{"formula": "C(CHC)CHCHCHCHCH ring adsorbed on Ru(10-15)", "xc": "rev-vdW-DF2", "q_Bader(ads) [e]": -0.96, "ΔΦ_ads at an area of 1.35 nm² per adsorbate [eV]": -0.58, "highest-frequency harmonic mode of the adsorbate [cm-1]": 3066}